According to LAK on r2SCAN geometries, a Ga atom (neighbours O at 1.83, 1.84, 1.85 and 1.87 Å; nearest metal Ga at 3.03 Å; 4.59 Å from the defect) at an O vacancy (charge +1; the missing O was bonded to 3 Ga; nearest metals Ga at 1.9 Å, Ga at 2.2 Å, Ga at 2.3 Å, Ga at 3.3 Å and Ga at 3.4 Å) in amorphous form of Ga$_2$O$_3$ (remark: not checked against measurements; a learned potential made the glass; the isotropic part lacks core polarization; this form is never the stable one in HSE06) has an isotropic component of the ⁶⁹Ga hyperfine coupling tensor of 55.5 MHz, a ⁶⁹Ga principal HFCC (smallest in magnitude) of 52.2 MHz, an intermediate-magnitude ⁶⁹Ga A-tensor principal component of 52.5 MHz and a ⁶⁹Ga hyperfine coupling A$_{zz}$ (largest-magnitude principal value) of 61.7 MHz. According to HSE06 on r2SCAN geometries, a Ga atom (neighbours O at 1.85, 1.90, 1.91, 1.98 and 2.13 Å; nearest metal Ga at 2.91 Å; 5.05 Å from the defect) at an O vacancy holding one H (charge 0; as H on metal; the missing O was bonded to 1 In and 3 Ga; nearest metals Ga at 1.9 Å, Ga at 2.1 Å, In at 2.3 Å, Ga at 2.3 Å and In at 3.5 Å) in amorphous In-Ga oxide (In:Ga = 1:5) (remark: not checked against measurements; a learned potential made the glass; it may ionize in a larger cell; this method's Ga and In couplings were 30 to 70% too small in two measured radicals; the isotropic part lacks core polarization; this form is never the stable one in HSE06) has an isotropic component of the ⁶⁹Ga hyperfine coupling tensor of 124 MHz, a ⁶⁹Ga principal HFCC (smallest in magnitude) of 119 MHz, an intermediate-magnitude ⁶⁹Ga A-tensor principal component of 119 MHz and a ⁶⁹Ga hyperfine coupling A$_{zz}$ (largest-magnitude principal value) of 132 MHz. According to LAK on r2SCAN geometries, a Ga atom (neighbours O at 1.84, 1.87 and 1.87 Å; nearest metal Ga at 3.17 Å; 1.9 Å from the defect) with the most spin in its sphere at an O vacancy (charge +1; the missing O was bonded to 1 In, 1 Ga and 1 Zn; nearest metals Ga at 1.9 Å, Zn at 2.5 Å, In at 2.6 Å, In at 3.1 Å and Ga at 3.4 Å) in amorphous oxide with a metal composition of In:Ga:Zn = 3:2:1 (remark: not checked against measurements; a learned potential made the glass; it may ionize in a larger cell; the isotropic part lacks core polarization; this form is never the stable one in HSE06) has an isotropic component of the ⁶⁹Ga hyperfine coupling tensor of 2649 MHz, a ⁶⁹Ga principal HFCC (smallest in magnitude) of 2573 MHz, an intermediate-magnitude ⁶⁹Ga A-tensor principal component of 2575 MHz and a ⁶⁹Ga hyperfine coupling A$_{zz}$ (largest-magnitude principal value) of 2799 MHz. At the r2SCAN level, a Ga atom (neighbours O at 1.84, 1.85, 1.99 and 2.10 Å; nearest metal In at 2.98 Å; 2.04 Å from the defect) with the most spin in its sphere at an O vacancy (charge +1; the missing O was bonded to 2 In and 1 Ga; nearest metals Ga at 2.0 Å, In at 2.3 Å, In at 2.6 Å, Zn at 2.8 Å and In at 3.1 Å) in melt-quenched amorphous InGaZnO$_4$ (quench rate 270 K/ps) (remark: not checked against measurements; a learned potential made the glass; this method's Ga and In couplings were 30 to 70% too small in two measured radicals; the isotropic part lacks core polarization; this form is never the stable one in HSE06) shows an isotropic component of the ⁶⁹Ga hyperfine coupling tensor of 909 MHz, a ⁶⁹Ga principal HFCC (smallest in magnitude) of 880 MHz, an intermediate-magnitude ⁶⁹Ga A-tensor principal component of 882 MHz and a ⁶⁹Ga hyperfine coupling A$_{zz}$ (largest-magnitude principal value) of 966 MHz. At the r2SCAN level, a Ga atom (neighbours O at 1.85, 1.87, 1.99 and 2.30 Å; nearest metal Ga at 2.61 Å; 4.3 Å from the defect) at an O vacancy holding one H (charge 0; as H on metal; the missing O was bonded to 1 Ga and 3 Zn; nearest metals Zn at 1.5 Å, Ga at 2.1 Å, Zn at 2.6 Å, Zn at 3.1 Å and Ga at 3.2 Å) in amorphous oxide with a metal composition of In:Ga:Zn = 1:3:6 (remark: not checked against measurements; a learned potential made the glass; this method's Ga and In couplings were 30 to 70% too small in two measured radicals; the isotropic part lacks core polarization; this form is never the stable one in HSE06) shows an isotropic component of the ⁶⁹Ga hyperfine coupling tensor of 1211 MHz, a ⁶⁹Ga principal HFCC (smallest in magnitude) of 1160 MHz, an intermediate-magnitude ⁶⁹Ga A-tensor principal component of 1162 MHz and a ⁶⁹Ga hyperfine coupling A$_{zz}$ (largest-magnitude principal value) of 1310 MHz. According to HSE06 on r2SCAN geometries, a Ga atom (neighbours O at 1.86, 1.93, 1.98 and 1.99 Å; nearest metal Ga at 2.83 Å; 1.75 Å from the defect) with the most spin in its sphere at an O vacancy (charge +1; the missing O was bonded to 1 Ga and 2 Zn; nearest metals Ga at 1.8 Å, Zn at 2.1 Å, Zn at 2.3 Å, Zn at 3.2 Å and Ga at 3.4 Å) in a-Ga-Zn-O (cation ratio Ga:Zn = 1:2) (remark: not checked against measurements; a learned potential made the glass; it may ionize in a larger cell; this method's Ga and In couplings were 30 to 70% too small in two measured radicals; the isotropic part lacks core polarization; this form is never the stable one in HSE06) has an isotropic component of the ⁶⁹Ga hyperfine coupling tensor of 1643 MHz, a ⁶⁹Ga principal HFCC (smallest in magnitude) of 1603 MHz, an intermediate-magnitude ⁶⁹Ga A-tensor principal component of 1604 MHz and a ⁶⁹Ga hyperfine coupling A$_{zz}$ (largest-magnitude principal value) of 1723 MHz. At the HSE06 on r2SCAN geometries level, a Ga atom (neighbours O at 1.80, 1.81 and 1.90 Å; nearest metal Ga at 3.03 Å; 1.95 Å from the defect) with the most spin in its sphere at an O vacancy (charge +1; the missing O was bonded to 2 In and 1 Ga; nearest metals Ga at 2.0 Å, In at 2.3 Å, In at 2.4 Å, Ga at 2.9 Å and In at 3.5 Å) in a-In-Ga-O (cation ratio In:Ga = 3:1) (remark: not checked against measurements; a learned potential made the glass; it may ionize in a larger cell; this method's Ga and In couplings were 30 to 70% too small in two measured radicals; the isotropic part lacks core polarization; this form is never the stable one in HSE06) shows an isotropic component of the ⁶⁹Ga hyperfine coupling tensor of 1170 MHz, a ⁶⁹Ga principal HFCC (smallest in magnitude) of 1129 MHz, an intermediate-magnitude ⁶⁹Ga A-tensor principal component of 1130 MHz and a ⁶⁹Ga hyperfine coupling A$_{zz}$ (largest-magnitude principal value) of 1251 MHz. According to LAK on r2SCAN geometries, a Ga atom (neighbours O at 1.81, 1.82 and 1.91 Å; nearest metal Ga at 3.18 Å; 1.68 Å from the defect) with the most spin in its sphere at an O vacancy (charge +1; the missing O was bonded to 2 In and 1 Ga; nearest metals Ga at 1.7 Å, In at 2.0 Å, In at 2.3 Å, Ga at 3.4 Å and Ga at 3.4 Å) in a-In-Ga-O (cation ratio In:Ga = 1:2) (remark: not checked against measurements; a learned potential made the glass; the isotropic part lacks core polarization; this form is never the stable one in HSE06) has an isotropic component of the ⁶⁹Ga hyperfine coupling tensor of 1324 MHz, a ⁶⁹Ga principal HFCC (smallest in magnitude) of 1262 MHz, an intermediate-magnitude ⁶⁹Ga A-tensor principal component of 1263 MHz and a ⁶⁹Ga hyperfine coupling A$_{zz}$ (largest-magnitude principal value) of 1447 MHz. According to LAK on r2SCAN geometries, a Ga atom (neighbours O at 1.85, 1.86, 1.89 and 1.89 Å; nearest metal In at 3.02 Å; 2.02 Å from the defect) at an O vacancy (charge +1; the missing O was bonded to 1 In and 2 Ga; nearest metals Ga at 1.6 Å, Ga at 2.0 Å, In at 2.5 Å, Zn at 3.4 Å and Zn at 3.5 Å) in amorphous oxide with a metal composition of In:Ga:Zn = 2:1:2 (remark: not checked against measurements; a learned potential made the glass; the structure isn't a minimum in HSE06; it may ionize in a larger cell; the isotropic part lacks core polarization; this form is never the stable one in HSE06) has an isotropic component of the ⁶⁹Ga hyperfine coupling tensor of -31.2 MHz, a ⁶⁹Ga principal HFCC (smallest in magnitude) of -22.7 MHz, an intermediate-magnitude ⁶⁹Ga A-tensor principal component of -35.1 MHz and a ⁶⁹Ga hyperfine coupling A$_{zz}$ (largest-magnitude principal value) of -35.8 MHz. At the r2SCAN level, a Ga atom (neighbours O at 1.82, 1.84, 1.88 and 1.88 Å; nearest metal Zn at 3.01 Å; 2.92 Å from the defect) at interstitial H (charge 0; as H on metal; nearest metals Zn at 1.8 Å, Ga at 2.6 Å, Ga at 2.7 Å, Ga at 2.9 Å and Zn at 3.1 Å) in amorphous oxide with a metal composition of In:Ga:Zn = 2:3:1 (remark: a learned potential made the glass; this method's Ga and In couplings were 30 to 70% too small in two measured radicals; the isotropic part lacks core polarization; this form is never the stable one in HSE06) shows an isotropic component of the ⁶⁹Ga hyperfine coupling tensor of -23.9 MHz, a ⁶⁹Ga principal HFCC (smallest in magnitude) of -23.3 MHz, an intermediate-magnitude ⁶⁹Ga A-tensor principal component of -23.7 MHz and a ⁶⁹Ga hyperfine coupling A$_{zz}$ (largest-magnitude principal value) of -24.7 MHz. According to HSE06 on r2SCAN geometries, a Ga atom (neighbours O at 1.86, 1.92, 1.92 and 1.94 Å; nearest metal Ga at 2.83 Å; 2.12 Å from the defect) at an O vacancy (charge +1; the missing O was bonded to 3 Ga and 1 Zn; nearest metals Ga at 1.7 Å, Ga at 2.1 Å, Ga at 2.1 Å, Zn at 2.7 Å and Ga at 3.5 Å) in amorphous Ga-Zn oxide (Ga:Zn = 5:1) (remark: not checked against measurements; a learned potential made the glass; this method's Ga and In couplings were 30 to 70% too small in two measured radicals; the isotropic part lacks core polarization; this form is never the stable one in HSE06) has an isotropic component of the ⁶⁹Ga hyperfine coupling tensor of 210 MHz, a ⁶⁹Ga principal HFCC (smallest in magnitude) of 180 MHz, an intermediate-magnitude ⁶⁹Ga A-tensor principal component of 184 MHz and a ⁶⁹Ga hyperfine coupling A$_{zz}$ (largest-magnitude principal value) of 268 MHz. At the HSE06 on r2SCAN geometries level, a Ga atom (neighbours O at 1.80, 1.90 and 1.98 Å; nearest metal In at 2.99 Å; 1.69 Å from the defect) with the most spin in its sphere at an O vacancy holding one H (charge 0; as H on metal; the missing O was bonded to 3 In and 1 Zn; nearest metals Ga at 1.7 Å, In at 1.8 Å, In at 2.3 Å, Zn at 2.9 Å and In at 3.6 Å) in amorphous oxide with a metal composition of In:Ga:Zn = 2:1:1 (remark: not checked against measurements; a learned potential made the glass; this method's Ga and In couplings were 30 to 70% too small in two measured radicals; the isotropic part lacks core polarization; this form is never the stable one in HSE06) shows an isotropic component of the ⁶⁹Ga hyperfine coupling tensor of 2378 MHz, a ⁶⁹Ga principal HFCC (smallest in magnitude) of 2308 MHz, an intermediate-magnitude ⁶⁹Ga A-tensor principal component of 2311 MHz and a ⁶⁹Ga hyperfine coupling A$_{zz}$ (largest-magnitude principal value) of 2515 MHz. At the HSE06 on r2SCAN geometries level, a Ga atom (neighbours O at 1.82, 1.84 and 1.84 Å; nearest metal Zn at 2.88 Å; 1.71 Å from the defect) with the most spin in its sphere at an O vacancy (charge +1; the missing O was bonded to 1 Ga and 3 Zn; nearest metals Ga at 1.7 Å, Zn at 1.9 Å, Zn at 2.2 Å, Zn at 2.7 Å and Zn at 3.3 Å) in amorphous Ga-Zn oxide (Ga:Zn = 1:5) (remark: not checked against measurements; a learned potential made the glass; the structure isn't a minimum in HSE06; this method's Ga and In couplings were 30 to 70% too small in two measured radicals; the isotropic part lacks core polarization; this form is never the stable one in HSE06) shows an isotropic component of the ⁶⁹Ga hyperfine coupling tensor of 503 MHz, a ⁶⁹Ga principal HFCC (smallest in magnitude) of 452 MHz, an intermediate-magnitude ⁶⁹Ga A-tensor principal component of 456 MHz and a ⁶⁹Ga hyperfine coupling A$_{zz}$ (largest-magnitude principal value) of 601 MHz. At the HSE06 on r2SCAN geometries level, the metal with the most spin at an O vacancy holding one H (charge 0; with one electron trapped on metals) in amorphous In-Ga-Zn oxide (In:Ga:Zn = 1:3:2) (remark: not checked against measurements; a learned potential made the glass; this method's Ga and In couplings were 30 to 70% too small in two measured radicals; the isotropic part lacks core polarization; such forms are almost never the stable ones; some sites may ionize in a larger cell) shows an isotropic ⁶⁹Ga hyperfine coupling (mean over 14 sites where that is Ga) of 2094 MHz, an isotropic ⁶⁹Ga hyperfine coupling (lowest of 14 sites where that is Ga) of 1063 MHz, an isotropic ⁶⁹Ga hyperfine coupling (highest of 14 sites where that is Ga) of 3691 MHz and a scatter (1σ) of the isotropic ⁶⁹Ga hyperfine coupling (over 14 sites where that is Ga) of 716 MHz. At the LAK on r2SCAN geometries level, a Ga atom (neighbours O at 1.80, 1.82 and 1.86 Å; nearest metal Zn at 2.97 Å; 1.78 Å from the defect) at an O vacancy (charge +1; the missing O was bonded to 2 Ga and 1 Zn; nearest metals Ga at 1.7 Å, Ga at 1.8 Å, Zn at 2.2 Å, Zn at 3.0 Å and Ga at 3.0 Å) in amorphous Ga-Zn oxide (Ga:Zn = 2:1) (remark: not checked against measurements; a learned potential made the glass; the isotropic part lacks core polarization; this form is never the stable one in HSE06) shows an isotropic component of the ⁶⁹Ga hyperfine coupling tensor of 373 MHz, a ⁶⁹Ga principal HFCC (smallest in magnitude) of 344 MHz, an intermediate-magnitude ⁶⁹Ga A-tensor principal component of 348 MHz and a ⁶⁹Ga hyperfine coupling A$_{zz}$ (largest-magnitude principal value) of 426 MHz. According to HSE06 on r2SCAN geometries, a Ga atom (neighbours O at 1.78, 1.80 and 1.81 Å; nearest metal In at 2.99 Å; 1.8 Å from the defect) at an O vacancy (charge +1; the missing O was bonded to 1 In and 2 Ga; nearest metals Ga at 1.8 Å, Ga at 1.8 Å, In at 2.3 Å, Zn at 3.1 Å and Ga at 3.4 Å) in amorphous In-Ga-Zn oxide (In:Ga:Zn = 1:1:2) (remark: not checked against measurements; a learned potential made the glass; this method's Ga and In couplings were 30 to 70% too small in two measured radicals; the isotropic part lacks core polarization; this form is never the stable one in HSE06) has an isotropic component of the ⁶⁹Ga hyperfine coupling tensor of 430 MHz, a ⁶⁹Ga principal HFCC (smallest in magnitude) of 386 MHz, an intermediate-magnitude ⁶⁹Ga A-tensor principal component of 389 MHz and a ⁶⁹Ga hyperfine coupling A$_{zz}$ (largest-magnitude principal value) of 514 MHz.